Simulation summary

compound & symmetry & system & measured & functional & remark & γ$_{surf}$ [J/m^2] \\
\hline
trigonal Mg$_{3}$SSe$_{2}$(11$\bar{2}$0) slab & P3m1, #156 & d$_{slab}$ = 6.2 Å & - & PET-OMAD-S (machine-learned potential) & - & 0.5 \\
hexagonal La-Y compound LaY(11$\bar{2}$0) slab & P$\bar{6}$m2, #187 & d$_{slab}$ = 10.9 Å & - & SevenNet-l3i5 (machine-learned potential) & - & 0.5 \\
orthorhombic barium zinc fluoride BaZnF$_{4}$(010) slab & Cmc2$_{1}$, #36 & d$_{slab}$ = 7.3 Å & - & DFT (r2SCAN) & - & 0.3 \\
monoclinic Pt-Cu-Al compound PtCuAl$_{2}$(001) slab & P2$_{1}$, #4 & d$_{slab}$ = 14.5 Å & - & DFT (PBEsol) & - & 1.4 \\
monoclinic tungsten molybdenum indium arsenide WMoIn$_{2}$As$_{2}$(100) slab & C2/m, #12 & d$_{slab}$ = 9.3 Å & - & DFT (r2SCAN) & doubtful: it includes the strain energy of another functional's geometry & 0.2 \\
moganite (SiO$_{2}$) & - & (001) slab, d$_{slab}$ = 3.4 Å & SiO2 (phase not stated): mean surface energy = 0.287 J/m² & MACE-MPA-0 (machine-learned potential) & - & 0.9 \\
rhombohedral magnesium cadmium selenide MgCdSe$_{2}$(11$\bar{2}$0) slab & R3m, #160 & d$_{slab}$ = 8.6 Å & - & PET-MAD-S 1.6 (machine-learned potential) & - & 0.4 \\
FeCoNi & Imm2 & (010) surface, 5.3 Å film & - & EAM (force field) & - & 1.8 \\